Task: estimate the LDA result for PdIn3Bi3 [I4mm] (remark: doubtful).
Answer: DOS near EF (about ±0.2 eV) 0.459 states/eV per atom

Q: What does MS2 give for YHf2Co3 [P4/mmm, tetragonal] (remark: doubtful)?
A: The DOS near EF (about ±0.2 eV) is 0.372 states/eV per atom and the largest local spin magnetic moment μ_spin is 1.195 μ_B.

Q: What does r²SCAN give for FePtPd3Ir3 [Pmm2, orthorhombic]?
A: The DOS near EF (about ±0.2 eV) is 0.984 states/eV per atom, the DOS spin polarization near EF is 0.21 % and the largest local spin magnetic moment μ_spin is 3.371 μ_B.

Task: estimate the GGA-PBEsol result for Ca4RhAg3 [R-3m, rhombohedral].
Answer: DOS near EF (about ±0.2 eV) 0.483 states/eV per atom, arithmetic mean of the Voigt and Reuss shear moduli 22.07 GPa, Hill-averaged Young's modulus 57.61 GPa, second-order elastic constant C11 80.74 GPa, second-order elastic constant C12 36.46 GPa and second-order elastic constant C13 30.69 GPa